Simulation summary

formula & system & functional & remark & μ(Mn solute) [Bohr magnetons] \\
\hline
bcc Mo Σ5 (310)[001] symmetrical tilt grain boundary containing Mn & substituting for Mo, 1.27 solute atoms per nm² & DFT-LDA & the functionals differ on the solute's moment & 1.71 \\
Mn-decorated Σ9 (221)[1-10] symmetric tilt grain boundary in fcc Ir & substituting for Ir, 2.25 solute atoms per nm² & DFT-LDA & - & 2.51 \\
Mn at the Σ9 (114)[1-10] symmetric tilt grain boundary in fcc Cu & substituting for Cu, 0.92 solute atoms per nm² & GGA-PBEsol & a lower structure may exist & 3.71 \\
hcp Ru (10-12)[1-210] symmetrical tilt grain boundary containing Mn & substituting for Ru, 1.46 solute atoms per nm² & GGA-PBEsol & the functionals differ on the solute's moment & 1.12 \\
manganese on the Si sublattice at the Σ11 (113)[1-10] symmetric tilt grain boundary in fluorite CoSi$_2$ & 2.13 solute atoms per nm² & DFT-LDA & - & 3.09 \\
Mn substituting for Cu at the (211) twin boundary in θ-CuAl2 & 1.36 solute atoms per nm² & DFT-LDA & may include another fault beside the boundary; the functionals differ on the solute's moment & 1.09 \\